DFT results

PBE predicts that a boron-for-germanium substitution in Ge₃C₅ (space group P4̄3m, no. 215) (1 out of 24) has a ΔE_sub of -0.09 eV.
r2SCAN predicts that the (11-20) surface of RuPt (space group P-6m2) (5.5 Å film) has a WF of 4.93 eV.
LDA predicts that the (010) facet of VRuO₄ (space group P2₁/c, no. 14) (9.5 Å thick layer) has a surface energy σ of 1.31 J/m2.
PBEsol predicts that the (112̄0) facet of CoNiAs₂ (space group P3̄m1, no. 164) (7.2 Å thick layer) (remark: doubtful: it includes the strain energy of another functional's geometry) has a surface energy σ of 1.26 J/m2.